Calculated properties

transition state of the gas-phase abstraction Pt(MeCp)(CH3)3 + NH2 → Pt(cyclo[C(CH2)CHCHCHCH])(CH3)3 + NH3, doublet pathway by ωB97X-D3(BJ) → imaginary frequency magnitude 1784 1/cm, net Hirshfeld charge on the first reactant moiety 0.06 e, total spin population on the atoms of the first reactant 0.44
low quartz (SiO2), Cd_Si, spin-polarized, total moment 4 μB at charge state +2 and 3 μB at charge state +1, not the lowest-energy structure but a metastable one at charge state +1 by HISS (remark: the same atoms are lower as another defect; the spin is unsure; such barriers missed their lab check, and real ones can be far lower) → hole capture barrier Eb (classical, CCD, initial charge state q = +1) 0.07 eV, Marcus barrier height for hole trapping at the defect with charge +1 0.07 eV
C2H4 on Si-terminated NiSi2(111) by RPBE//rev-vdW-DF2 (remark: the same calculation in rev-vdW-DF2 missed its lab check on binding energies) → adsorption Gibbs free energy ΔG_ads(T, p) at T = 200 °C and p = 10 Pa, harmonic approximation 0.68 eV, adsorption Gibbs free energy ΔG_ads(T, p) at T = 300 °C and p = 10 Pa, harmonic approximation 0.94 eV, adsorption Gibbs free energy ΔG_ads(T, p) at T = 400 °C and p = 10 Pa, harmonic approximation 1.19 eV
Langmuir–Hinshelwood reaction between NH2* and O* giving NH* and OH* on Mo/N-terminated beta-Mo2N(001) by optB88-vdW//rev-vdW-DF2 (remark: the same calculation in rev-vdW-DF2 missed its lab check) → activation energy relative to the separately adsorbed reactants 1.06 eV
CHOH* → COH* + H* on the Al-terminated Al3Ti(110) surface by r2SCAN+rVV10//rev-vdW-DF2 (remark: not checked against measurements) → reaction energy for separately adsorbed reactants and products 0.25 eV
Ca4Pd4Si3 (space group C2/c, no. 15), relaxed using the r2SCAN functional, b the shortest axis and a the longest by PBEsol + Boltzmann transport with a constant relaxation time (remark: the same calculation in r2SCAN missed its lab check on Hall coefficients for a constant mean free path) → ordinary ⟨RH⟩ (295 K, B → 0, orientation average) 2.71 ×10⁻¹⁰ m³/C
hydrogen-covered (000-1) face of 4H-SiC with bilayer-high surface steps, reaction SiCl2(g) + H* → SiHCl2* (insertion in a surface bond) at a surface Si atom at a step's edge, 2.62 nm² slab cell by r2SCAN+rVV10 → d(Si-Si) of the new bond, product 2.41 Å, length of the newly formed Si-H bond in the product 1.48 Å
the aqueous cleavage of the In-P bond of InCl2(H2O)-PH2 (a cluster model of InP) by water, 3 further explicit waters, in pure water, hydrolysis by PBE0-D3(BJ)/SMD//B3LYP-D4 (remark: this method missed its lab check; includes the metal's uptake of water; the metal may hold too few waters) → complexation free energy at 25 °C (reactant complex minus separated reactants) -0.7 kJ/mol, G_rel of the first TS (H transfer) at 25 °C, referenced to the free reactants 66.2 kJ/mol, relative Gibbs free energy of the intermediate at 25 °C (bond not yet cleaved, nothing new on the metal centre apart from water, separated reactants = 0) 38.0 kJ/mol, G(TS2) − G(separated reactants) for the In–P bond-breaking step at 25 °C 52.4 kJ/mol, free energy of the product complex with respect to the isolated reactants at 25 °C 44.5 kJ/mol
NO adlayer on the Ni/Si-terminated NiSi(010) surface (b < a < c), simulation cell of 1.16 nm² in the surface plane by rev-vdW-DF2 (remark: not checked against measurements; the surface itself rearranges; at best metastable in rev-vdW-DF2; a forced packing, past saturation) → mean energy of adsorption per adsorbed species at 14.7 nm⁻² (more negative = stronger binding, zero = unbound) -1.37 eV
LuSi (space group Cmcm), off-center Si on Lu's site by PBEsol + defect scattering theory (remark: not checked against measurements) → Tr(Δρ0)/(3c) (c → 0) 42.8 μΩ cm per at.%
the aqueous reaction H2O2 + Si(OH)4 → H2O + Si(OH)3(OOH), undissociated molecules at 1 mol/L in pure water, no explicit solvent by ωB97M-V/C-PCM//B3LYP-D4 (remark: checked against only a few measurements) → ΔG of reaction (25 °C) 22.8 kJ/mol
the gas-phase dissociation SiPh(OMe) → SiPh + OCH3 by CCSD(T)//ωB97X-D3(BJ) (remark: not checked against measurements) → 0 K bond dissociation energy 4.73 eV